{"compound": "Al4RhNi", "space_group": "I4/mmm", "system": "fixed Mg4RhNi cell", "method": "r2SCAN", "DOS near EF (about ±0.2 eV) [states/eV per atom]": 0.439, "ħω_p (directional average) [eV]": 5.531, "intraband plasma frequency ωp (E ∥ ab) [eV]": 6.135, "free-carrier plasma energy in the c direction [eV]": 4.061, "orientation-averaged ρλ product [10⁻¹⁶ Ω m²]": 12.44, "ab-plane ρ × λ [10⁻¹⁶ Ω m²]": 9.894}
{"compound": "MoRu3Al2", "space_group": "Cmmm", "method": "HSEsol", "DOS near EF (about ±0.2 eV) [states/eV per atom]": 0.195}
{"compound": "NbIrCo", "space_group": "P63/mmc", "system": "at 12 gigapascals", "method": "HSE06", "DOS near EF (about ±0.2 eV) [states/eV per atom]": 0.488}
{"compound": "CuAlSn2O6", "space_group": "R3", "system": "at 4 gigapascals", "method": "PBEsol", "DOS near EF (about ±0.2 eV) [states/eV per atom]": 0.674}
{"compound": "TiRu", "space_group": "Pnma", "method": "SOGGA11", "DOS near EF (about ±0.2 eV) [states/eV per atom]": 0.712}
{"compound": "L11-ordered AuCu", "method": "LAK", "DOS near EF (about ±0.2 eV) [states/eV per atom]": 0.296, "avg. Fermi velocity vF [10⁵ m/s]": 11.94}
{"compound": "Ir3PtAl4", "space_group": "P4/mmm", "method": "WC", "DOS near EF (about ±0.2 eV) [states/eV per atom]": 0.195}
{"compound": "AgLaRu2Ge2", "space_group": "P4mm", "method": "LDA (VWN)", "DOS near EF (about ±0.2 eV) [states/eV per atom]": 0.302}
{"compound": "Y3ScPt4", "space_group": "P4/mmm", "method": "HSE06", "remark": "doubtful", "DOS near EF (about ±0.2 eV) [states/eV per atom]": 0.406}
{"compound": "AuB", "space_group": "P-3m1", "method": "MS0", "DOS near EF (about ±0.2 eV) [states/eV per atom]": 0.344, "avg. Fermi velocity vF [10⁵ m/s]": 8.186}
{"compound": "Pt2AgAu", "space_group": "P2/m", "method": "SOGGA", "DOS near EF (about ±0.2 eV) [states/eV per atom]": 0.499, "avg. Fermi velocity vF [10⁵ m/s]": 6.146}
{"compound": "Hf2SSe2Te", "space_group": "P3m1", "method": "SCAN+rVV10", "DOS near EF (about ±0.2 eV) [states/eV per atom]": 0.197}
{"compound": "ZrPd2Zn", "space_group": "P63/mmc", "method": "GAM", "DOS near EF (about ±0.2 eV) [states/eV per atom]": 0.652}
{"compound": "Si2Al3", "space_group": "R-3m", "system": "fixed Ga2Al3 cell", "method": "PBEsol", "DOS near EF (about ±0.2 eV) [states/eV per atom]": 0.414, "ħω_p (directional average) [eV]": 11.66, "intraband plasma frequency ωp (E ∥ ab) [eV]": 11.76, "free-carrier plasma energy in the c direction [eV]": 11.45, "orientation-averaged ρλ product [10⁻¹⁶ Ω m²]": 5.314, "ab-plane ρ × λ [10⁻¹⁶ Ω m²]": 5.266}
{"compound": "AgCu8", "space_group": "I4/mmm", "system": "(001) plane strained biaxially by +2.4%", "method": "BEEF-vdW", "remark": "doubtful: the k-mesh, or the interpolation on it, may be too coarse", "DOS near EF (about ±0.2 eV) [states/eV per atom]": 0.297}
{"compound": "Ca2RhAgGa", "space_group": "Imm2", "method": "r2SCAN", "DOS near EF (about ±0.2 eV) [states/eV per atom]": 0.449}
{"compound": "LaAuInGa2", "space_group": "Imm2", "method": "HSE06", "DOS near EF (about ±0.2 eV) [states/eV per atom]": 0.223}
{"compound": "ZrRhPdAu", "space_group": "Pmmm", "system": "+1.6% uniaxial strain along [010], other dimensions held", "method": "r2SCAN", "DOS near EF (about ±0.2 eV) [states/eV per atom]": 0.207, "avg. Fermi velocity vF [10⁵ m/s]": 3.675, "E(ε) − E(0) [meV/atom]": 3.667, "uniaxial stress (+ tensile, − compressive) [GPa]": 4.390}
{"compound": "In2Ga2NSb3", "space_group": "P3m1", "method": "MS-B86bl", "DOS near EF (about ±0.2 eV) [states/eV per atom]": 0.272}
{"compound": "CaGeN", "space_group": "P4/nmm", "system": "uniaxially strained by +3% along [001]", "method": "HSE06", "DOS near EF (about ±0.2 eV) [states/eV per atom]": 0.147, "E(ε) − E(0) [meV/atom]": 10.64, "uniaxial stress (+ tensile, − compressive) [GPa]": 6.833}
{"compound": "SrPbCu2Sb2", "space_group": "P-3m1", "method": "LDA", "DOS near EF (about ±0.2 eV) [states/eV per atom]": 0.198}
{"compound": "Hf2PtNi", "space_group": "Amm2", "method": "MS0", "DOS near EF (about ±0.2 eV) [states/eV per atom]": 0.549, "avg. Fermi velocity vF [10⁵ m/s]": 3.820}
{"compound": "NiAl4", "space_group": "R-3m", "system": "on the lattice of AgAl4", "method": "vdW-DF2", "DOS near EF (about ±0.2 eV) [states/eV per atom]": 0.471}
{"compound": "TiMo2Ru", "space_group": "Immm", "method": "AM05", "DOS near EF (about ±0.2 eV) [states/eV per atom]": 0.649, "avg. Fermi velocity vF [10⁵ m/s]": 5.579}
{"compound": "Nb4CN3", "space_group": "Pmm2", "method": "mBEEF", "DOS near EF (about ±0.2 eV) [states/eV per atom]": 0.378}
{"compound": "Co2NbSi2", "space_group": "I4/mmm", "system": "(100) biaxial strain, ε∥ = +2.4%, ε⊥ = 0", "method": "SCAN", "DOS near EF (about ±0.2 eV) [states/eV per atom]": 0.464}
{"compound": "Zn3HgS3Te", "space_group": "Pmm2", "system": "fixed Cd3HgS3Te cell", "method": "LDA", "DOS near EF (about ±0.2 eV) [states/eV per atom]": 0.049}
{"compound": "HfSnO", "space_group": "P3m1", "method": "LDA", "DOS near EF (about ±0.2 eV) [states/eV per atom]": 0.299, "avg. Fermi velocity vF [10⁵ m/s]": 6.834}
{"compound": "TiIr3", "space_group": "Pm-3m", "system": "on the lattice of TiNi3", "method": "PBEsol", "DOS near EF (about ±0.2 eV) [states/eV per atom]": 0.460, "avg. Fermi velocity vF [10⁵ m/s]": 6.782, "ħω_p (directional average) [eV]": 7.847, "orientation-averaged ρλ product [10⁻¹⁶ Ω m²]": 6.316}
{"compound": "Ti4IrAu", "space_group": "P4/mmm", "system": "fixed Ti4IrCu cell", "method": "optB88-vdW", "DOS near EF (about ±0.2 eV) [states/eV per atom]": 0.495}
{"compound": "Ti2ZnGe", "space_group": "I4/mmm", "method": "r2SCAN", "DOS near EF (about ±0.2 eV) [states/eV per atom]": 0.620, "avg. Fermi velocity vF [10⁵ m/s]": 3.801, "ħω_p (directional average) [eV]": 4.239, "intraband plasma frequency ωp (E ∥ ab) [eV]": 4.383, "free-carrier plasma energy in the c direction [eV]": 3.937, "orientation-averaged ρλ product [10⁻¹⁶ Ω m²]": 11.79}
{"compound": "NiSb2", "space_group": "Fm-3m", "system": "on the lattice of PtSb2", "method": "optB88-vdW", "DOS near EF (about ±0.2 eV) [states/eV per atom]": 0.459, "avg. Fermi velocity vF [10⁵ m/s]": 5.618, "maximum local spin moment [Bohr magnetons]": 0.000}